DFT results

## Au2Pb (Fd-3m), -2% biaxial strain in the (001) plane
PET-OMat-S (machine-learned potential) results
remark: without LO-TO splitting
highest zone-center phonon frequency: 171 cm⁻¹

## orthorhombic ordered Cd0.5Zn0.5S0.5Se0.5 (Pmm2), +1.6% [001] uniaxial strain
PET-MAD-S 1.6 (machine-learned potential) results
remark: without LO-TO splitting
highest zone-center phonon frequency: 275 cm⁻¹

## Ga2NP (P3m1), +2.4% uniaxial strain along [0001]
LDA results
remark: without LO-TO splitting
highest zone-center phonon frequency: 555 cm⁻¹

## orthorhombic In2GaP2Sb (Imm2), lattice fixed to that of In2GaAs2Sb
PET-OMat-S (machine-learned potential) results
remark: without LO-TO splitting
highest zone-center phonon frequency: 290 cm⁻¹

## orthorhombic PbHgSeTe (Pmm2)
PET-OMAD-S (machine-learned potential) results
remark: without LO-TO splitting
highest zone-center phonon frequency: 134 cm⁻¹

## B2 YZn (Pm-3m)
PW91 results
remark: without LO-TO splitting
highest zone-center phonon frequency: 139 cm⁻¹

## TaNb3Sb4 (C2)
MACE-MPA-0 (machine-learned potential) results
remark: without LO-TO splitting
highest zone-center phonon frequency: 223 cm⁻¹

## cubic Na2PtH6 (Fm-3m), (001) plane strained biaxially by +2%
PBEsol results
remark: without LO-TO splitting
highest zone-center phonon frequency: 2112 cm⁻¹

## monoclinic ThCN (C2/m), (100) plane strained biaxially by -2%
r²SCAN results
remark: without LO-TO splitting
highest zone-center phonon frequency: 1900 cm⁻¹

## orthorhombic ordered Ge0.375Si0.625 (Amm2), (001) plane strained biaxially by +1.5%
PBEsol results
remark: without LO-TO splitting
highest zone-center phonon frequency: 469 cm⁻¹

## tetragonal La2ScGaO6 (P4/mmm)
MACE-MPA-0 (machine-learned potential) results
remark: without LO-TO splitting
highest zone-center phonon frequency: 711 cm⁻¹

## fluorite-type Al2Cu (Fm-3m), -3% biaxial strain in the (001) plane
PET-OMat-S (machine-learned potential) results
remark: without LO-TO splitting
highest zone-center phonon frequency: 316 cm⁻¹

## orthorhombic KLaRu2O6 (Amm2)
MACE-MPA-0+D3(BJ) (machine-learned potential) results
remark: without LO-TO splitting
highest zone-center phonon frequency: 606 cm⁻¹

## TaNbAs2 (Imm2)
PBEsol results
remark: without LO-TO splitting
highest zone-center phonon frequency: 274 cm⁻¹

## rhombohedral ZnTiO3 (R-3), lattice fixed to that of CdTiO3
PBE results
remark: without LO-TO splitting
highest zone-center phonon frequency: 626 cm⁻¹

## CrMoN2 (R-3m)
MACE-MPA-0 (machine-learned potential) results
remark: not the ground state; without LO-TO splitting
highest zone-center phonon frequency: 486 cm⁻¹

## rhombohedral SbScSe2Te (R3m)
PBE+D3(BJ) results
remark: without LO-TO splitting
highest zone-center phonon frequency: 255 cm⁻¹

## B2 FeCo
PBE results
remark: without LO-TO splitting
highest zone-center phonon frequency: 241 cm⁻¹

## rhombohedral ordered Pb3P0.5As1.5 (R-3m)
PBEsol results
remark: without LO-TO splitting
highest zone-center phonon frequency: 175 cm⁻¹

## trigonal CaCd2ZnO4 (P3m1)
PET-OMat-S (machine-learned potential) results
remark: without LO-TO splitting
highest zone-center phonon frequency: 508 cm⁻¹

## rhombohedral In3BP4 (R3m)
PET-OMAD-S (machine-learned potential) results
remark: without LO-TO splitting
highest zone-center phonon frequency: 697 cm⁻¹

## trigonal ordered Ge0.75Si0.25 (P-3m1), +0.8% [0001] uniaxial strain
PBE results
remark: without LO-TO splitting
highest zone-center phonon frequency: 382 cm⁻¹

## monoclinic Al5BP6 (Cm)
GFN1-xTB (tight binding) results
remark: without LO-TO splitting
highest zone-center phonon frequency: 478 cm⁻¹

## trigonal W2Ta (P-3m1)
r²SCAN results
remark: without LO-TO splitting
highest zone-center phonon frequency: 192 cm⁻¹

## tetragonal ordered In0.5Sc0.5N (I-42d)
PET-MAD-S 1.6 (machine-learned potential) results
remark: without LO-TO splitting
highest zone-center phonon frequency: 597 cm⁻¹

## cubic CuIn5Se8 (F-43m)
r²SCAN results
remark: without LO-TO splitting
highest zone-center phonon frequency: 216 cm⁻¹

## rhombohedral Ag2MgC2O6 (R-3)
MACE-MPA-0 (machine-learned potential) results
remark: without LO-TO splitting
highest zone-center phonon frequency: 1355 cm⁻¹

## rhombohedral PtCu6Al (R-3m)
SevenNet-l3i5 (machine-learned potential) results
remark: without LO-TO splitting
highest zone-center phonon frequency: 278 cm⁻¹

## trigonal ordered Mg0.25Cd0.5Zn0.25O (P3m1)
MACE-MPA-0 (machine-learned potential) results
remark: without LO-TO splitting
highest zone-center phonon frequency: 559 cm⁻¹

## cubic SrZrO3 (Pm-3m), at 20 GPa
MACE-MPA-0 (machine-learned potential) results
remark: without LO-TO splitting
highest zone-center phonon frequency: 707 cm⁻¹

## hexagonal GaS, (0001) plane strained biaxially by +3%
vdW-DF-C09 results
remark: without LO-TO splitting
highest zone-center phonon frequency: 344 cm⁻¹
experiment: unstrained GaS (β, P63/mmc): highest zone-centre phonon = 360.7 cm⁻¹ (293 K, A1g, Raman-active modes, Raman scattering)

## cubic AgZn (Pm-3m), lattice fixed to that of HfZn
optB88-vdW results
remark: without LO-TO splitting
highest zone-center phonon frequency: 106 cm⁻¹